## Sn(NMe2)4 adsorbed on bare cubic TaN(100), distorted, coverage 0.65 per nm², intact
rev-vdW-DF2 results
remark: the thin slab distorts; the surface is metastable, as it has a lower form; at best metastable, as a reacted form is lower in r2SCAN+rVV10
shortest N(adsorbate)-Ta(surface) bond length: 2.29 Å